ZnAgPS4 [I-4] was studied in PBEsol, where its stiffness matrix element C33 equals 60.67 GPa, its stiffness matrix element C44 equals 24.12 GPa, its max. Γ phonon freq. (computed cell) equals 526.1 cm^-1, its Hill-averaged Poisson ratio equals 0.310, its speed of sound (longitudinal, polycrystalline) equals 4.175 km s⁻¹ and its polycrystalline shear wave velocity equals 2.189 km s⁻¹.

Within PBEsol, intermetallic V7W6 [R-3m] is found to have a stiffness matrix element C33 of 416.2 GPa, a stiffness matrix element C44 of 89.07 GPa, a Hill-averaged Poisson ratio of 0.335, a speed of sound (longitudinal, polycrystalline) of 5.463 km s⁻¹, a polycrystalline shear wave velocity of 2.723 km s⁻¹ and an elastic Debye temperature θ_D of 375.1 K.

Y2SiSe [I4_1/amd] was studied in PBEsol, where its stiffness matrix element C33 equals 179.2 GPa, its stiffness matrix element C44 equals 30.93 GPa, its Hill-averaged Poisson ratio equals 0.240, its speed of sound (longitudinal, polycrystalline) equals 5.308 km s⁻¹, its polycrystalline shear wave velocity equals 3.104 km s⁻¹ and its elastic Debye temperature θ_D equals 357.3 K.

SrMgZnGe2 (strontium magnesium zinc germanide) [I-4m2] was studied in PBEsol, where its stiffness matrix element C33 equals 87.45 GPa, its stiffness matrix element C44 equals 28.81 GPa, its Hill-averaged Poisson ratio equals 0.275, its speed of sound (longitudinal, polycrystalline) equals 4.323 km s⁻¹, its polycrystalline shear wave velocity equals 2.407 km s⁻¹ and its elastic Debye temperature θ_D equals 288.0 K.

TaNbC2 (tantalum niobium carbide) [I4_1/amd] was studied in PBEsol, where its stiffness matrix element C33 equals 758.5 GPa, its stiffness matrix element C44 equals 183.5 GPa, its Hill-averaged Poisson ratio equals 0.219, its speed of sound (longitudinal, polycrystalline) equals 7.543 km s⁻¹, its polycrystalline shear wave velocity equals 4.526 km s⁻¹ and its elastic Debye temperature θ_D equals 670.6 K.

BaAu2GaGe (barium gold gallium germanide) [I-4m2] was studied in PBEsol, where its stiffness matrix element C33 equals 96.65 GPa, its stiffness matrix element C44 equals 34.80 GPa and its Hill-averaged Poisson ratio equals 0.343.

SrLaAg2Ge2 [P-3m1] was studied in PBEsol, where its stiffness matrix element C33 equals 57.19 GPa, its stiffness matrix element C44 equals 31.78 GPa, its Hill-averaged Poisson ratio equals 0.286, its speed of sound (longitudinal, polycrystalline) equals 3.810 km s⁻¹, its polycrystalline shear wave velocity equals 2.087 km s⁻¹ and its elastic Debye temperature θ_D equals 240.8 K.

Within r2SCAN, HgAsP [R3m] is found to have a stiffness matrix element C33 of 20.92 GPa, a stiffness matrix element C44 of 2.80 GPa and a Hill-averaged Poisson ratio of 0.271.

La3GeS2 [P-3m1] was studied in PBEsol, where its stiffness matrix element C33 equals 97.00 GPa, its stiffness matrix element C44 equals 59.61 GPa, its Hill-averaged Poisson ratio equals 0.275, its speed of sound (longitudinal, polycrystalline) equals 4.633 km s⁻¹, its polycrystalline shear wave velocity equals 2.580 km s⁻¹ and its elastic Debye temperature θ_D equals 287.6 K.

intermetallic Sc5Cu4Al [P4/mmm] was studied in PBEsol, where its stiffness matrix element C33 equals 132.2 GPa, its stiffness matrix element C44 equals 60.36 GPa, its Hill-averaged Poisson ratio equals 0.288, its speed of sound (longitudinal, polycrystalline) equals 5.622 km s⁻¹, its polycrystalline shear wave velocity equals 3.069 km s⁻¹ and its elastic Debye temperature θ_D equals 396.2 K.

Within PBEsol, La2Pd6Zn [P-3m1] is found to have a stiffness matrix element C33 of 155.1 GPa, a stiffness matrix element C44 of 24.57 GPa, a Hill-averaged Poisson ratio of 0.372, a speed of sound (longitudinal, polycrystalline) of 4.131 km s⁻¹, a polycrystalline shear wave velocity of 1.863 km s⁻¹ and an elastic Debye temperature θ_D of 237.1 K.

Within PBEsol, intermetallic Mg2Y3 [P4/mmm] is found to have a stiffness matrix element C33 of 49.80 GPa, a stiffness matrix element C44 of 38.93 GPa, a Hill-averaged Poisson ratio of 0.279, a speed of sound (longitudinal, polycrystalline) of 4.333 km s⁻¹, a polycrystalline shear wave velocity of 2.397 km s⁻¹ and an elastic Debye temperature θ_D of 263.4 K.

Within GAM, K2MgSnS4 (potassium magnesium tin sulfide) [I-42m] is found to have a stiffness matrix element C33 of 86.81 GPa, a stiffness matrix element C44 of 9.25 GPa, a max. Γ phonon freq. (computed cell) of 359.0 cm^-1, a Hill-averaged Poisson ratio of 0.261, a speed of sound (longitudinal, polycrystalline) of 3.890 km s⁻¹ and a polycrystalline shear wave velocity of 2.212 km s⁻¹.

Within PBEsol, ZrRh6Ge4 (zirconium rhodium germanide) [P-6m2] is found to have a stiffness matrix element C33 of 288.9 GPa, a stiffness matrix element C44 of 94.54 GPa and a Hill-averaged Poisson ratio of 0.335.

Within PBEsol, KAuTe2 [P4/mbm] is found to have a stiffness matrix element C33 of 78.14 GPa, a stiffness matrix element C44 of 7.03 GPa, a Hill-averaged Poisson ratio of 0.296, a speed of sound (longitudinal, polycrystalline) of 2.258 km s⁻¹, a polycrystalline shear wave velocity of 1.214 km s⁻¹ and an elastic Debye temperature θ_D of 126.4 K.

SnTa4C2As [P-6m2] was studied in PBEsol, where its stiffness matrix element C33 equals 316.0 GPa, its stiffness matrix element C44 equals 129.7 GPa, its Hill-averaged Poisson ratio equals 0.293, its speed of sound (longitudinal, polycrystalline) equals 5.003 km s⁻¹, its polycrystalline shear wave velocity equals 2.706 km s⁻¹ and its elastic Debye temperature θ_D equals 367.1 K.

Within PBEsol, intermetallic Pt4Pd4Bi [I4/mmm] is found to have a stiffness matrix element C33 of 257.8 GPa, a stiffness matrix element C44 of 80.36 GPa, a Hill-averaged Poisson ratio of 0.384, a speed of sound (longitudinal, polycrystalline) of 4.097 km s⁻¹, a polycrystalline shear wave velocity of 1.778 km s⁻¹ and an elastic Debye temperature θ_D of 238.9 K.

Within HSE03, intermetallic W4PtCuAl10 [I4/mmm] is found to have a stiffness matrix element C33 of 321.8 GPa, a stiffness matrix element C44 of 103.8 GPa and a Hill-averaged Poisson ratio of 0.251.

CdZnSiGeAs4 [I-4] was studied in PBEsol, where its stiffness matrix element C33 equals 94.51 GPa, its stiffness matrix element C44 equals 46.69 GPa, its max. Γ phonon freq. (computed cell) equals 371.0 cm^-1, its energy of mixing ΔE_mix (reference states: CdZnSi2As4 and CdZnGe2As4, both in space group I-4) equals 1.804 meV per atom, its Hill-averaged Poisson ratio equals 0.277 and its speed of sound (longitudinal, polycrystalline) equals 4.691 km s⁻¹.

Within PBEsol, intermetallic Ti3Ir2Pt [P4/mmm] is found to have a stiffness matrix element C33 of 361.1 GPa, a stiffness matrix element C44 of 87.10 GPa, a Hill-averaged Poisson ratio of 0.338, a speed of sound (longitudinal, polycrystalline) of 5.080 km s⁻¹, a polycrystalline shear wave velocity of 2.513 km s⁻¹ and an elastic Debye temperature θ_D of 342.3 K.

Within rVV10, LaHCl2 [R3m] is found to have a stiffness matrix element C33 of 27.87 GPa, a stiffness matrix element C44 of 8.92 GPa and a Hill-averaged Poisson ratio of 0.250.

Within PBEsol, Cs2ZnSnTe4 (cesium zinc tin telluride) [I-42m] is found to have a stiffness matrix element C33 of 49.66 GPa, a stiffness matrix element C44 of 7.47 GPa, a Hill-averaged Poisson ratio of 0.282, a speed of sound (longitudinal, polycrystalline) of 2.328 km s⁻¹, a polycrystalline shear wave velocity of 1.282 km s⁻¹ and an elastic Debye temperature θ_D of 128.1 K.

PdNiCu4 [P4/mmm] was studied in PBEsol, where its stiffness matrix element C33 equals 192.1 GPa, its stiffness matrix element C44 equals 115.0 GPa, its Hill-averaged Poisson ratio equals 0.367, its speed of sound (longitudinal, polycrystalline) equals 5.079 km s⁻¹, its polycrystalline shear wave velocity equals 2.329 km s⁻¹ and its elastic Debye temperature θ_D equals 343.9 K.

Within PBEsol, Ni2CaSiAs [I4mm] is found to have a stiffness matrix element C33 of 185.5 GPa, a stiffness matrix element C44 of 65.25 GPa, a Hill-averaged Poisson ratio of 0.282, a speed of sound (longitudinal, polycrystalline) of 5.757 km s⁻¹, a polycrystalline shear wave velocity of 3.174 km s⁻¹ and an elastic Debye temperature θ_D of 424.2 K.

Within PBEsol, WRb2ClBr5 [I4mm] is found to have a stiffness matrix element C33 of 20.68 GPa, a stiffness matrix element C44 of 9.40 GPa, a Hill-averaged Poisson ratio of 0.283, a speed of sound (longitudinal, polycrystalline) of 2.240 km s⁻¹, a polycrystalline shear wave velocity of 1.233 km s⁻¹ and an elastic Debye temperature θ_D of 131.4 K.

Within PBEsol, intermetallic Zr2V3Ir [P6_3/mmc] is found to have a stiffness matrix element C33 of 271.7 GPa, a stiffness matrix element C44 of 63.88 GPa, a Hill-averaged Poisson ratio of 0.354, a speed of sound (longitudinal, polycrystalline) of 5.460 km s⁻¹, a polycrystalline shear wave velocity of 2.599 km s⁻¹ and an elastic Debye temperature θ_D of 344.8 K.

Within r2SCAN, intermetallic ZrV2Ga4 [I4/mmm] is found to have a stiffness matrix element C33 of 267.0 GPa, a stiffness matrix element C44 of 89.43 GPa, a Hill-averaged Poisson ratio of 0.227, a speed of sound (longitudinal, polycrystalline) of 6.113 km s⁻¹, a polycrystalline shear wave velocity of 3.631 km s⁻¹ and an elastic Debye temperature θ_D of 482.8 K.

intermetallic V5WRu4 [P4/mmm] was studied in PBEsol, where its stiffness matrix element C33 equals 412.0 GPa, its stiffness matrix element C44 equals 105.7 GPa, its Hill-averaged Poisson ratio equals 0.334, its speed of sound (longitudinal, polycrystalline) equals 6.236 km s⁻¹, its polycrystalline shear wave velocity equals 3.115 km s⁻¹ and its elastic Debye temperature θ_D equals 438.8 K.

intermetallic Ta6NbCo6 [R-3m] was studied in r2SCAN, where its stiffness matrix element C33 equals 420.5 GPa, its stiffness matrix element C44 equals 89.18 GPa, its Hill-averaged Poisson ratio equals 0.292, its speed of sound (longitudinal, polycrystalline) equals 5.351 km s⁻¹, its polycrystalline shear wave velocity equals 2.899 km s⁻¹ and its elastic Debye temperature θ_D equals 399.2 K.

Within PBEsol, intermetallic LaGaAl3 [I4mm] is found to have a stiffness matrix element C33 of 122.1 GPa, a stiffness matrix element C44 of 35.42 GPa, a Hill-averaged Poisson ratio of 0.308, a speed of sound (longitudinal, polycrystalline) of 5.064 km s⁻¹, a polycrystalline shear wave velocity of 2.666 km s⁻¹ and an elastic Debye temperature θ_D of 325.6 K.

MgHfO3 (magnesium hafnium oxide) [R-3] was studied in PBEsol, where its stiffness matrix element C33 equals 230.4 GPa, its stiffness matrix element C44 equals 71.15 GPa, its Hill-averaged Poisson ratio equals 0.286, its speed of sound (longitudinal, polycrystalline) equals 5.952 km s⁻¹, its polycrystalline shear wave velocity equals 3.258 km s⁻¹ and its elastic Debye temperature θ_D equals 480.1 K.

Rb2AgCoCl6 (rubidium silver cobalt chloride) [P-3m1] was studied in WC, where its stiffness matrix element C33 equals 32.97 GPa, its stiffness matrix element C44 equals 1.67 GPa and its Hill-averaged Poisson ratio equals 0.306.